Task: estimate the r²SCAN on r²SCAN+rVV10 geometries result for a slab model of the tetragonal HfO₂ (101) surface (P42/nmc, free-standing, 5 cation layers) (Miller indices referred to a 3.6 × 3.6 × 5.2 Å cell, 3 NH₃ adsorbed per 45 Å² surface cell on each side) (remark: not checked against measurements; the bare film is only metastable; it may have no barrier to the lower form; only metastable).
Answer: integral adsorption energy per NH₃, starting from the uncovered film (negative for exothermic uptake) -0.946 eV